Simulation summary

clean CoSi2(111) surface with Si–Co–Si trilayer termination, surface Co atom (bonded to H and 7 Si; 0.6 Å below the adsorbate-free surface's top heavy atom) beside reacted H2S (split into SH (on Co and Si) and H (on Co)), adsorbed at an areal density of 0.91/nm²
functional: RPBE ΔSCF on r2SCAN+rVV10 geometries
remark: its lab check passed, but had no case like this; its calibration, in a metal, may not carry over; other products may be lower
Co 2p3/2 XPS peak position on a Fermi-referenced binding-energy scale calibrated with one measured line: 778.59 eV

bare (0001)-oriented cobalt surface, surface Co atom (bonded to 9 Co; level with the surface's top heavy atom; one of 16 alike)
functional: PBEsol ΔSCF on r2SCAN+rVV10 geometries
remark: its calibration, in a metal, may not carry over; about the mean of a spin-split line
Co 2p3/2 XPS peak position on a Fermi-referenced binding-energy scale calibrated with one measured line: 778.17 eV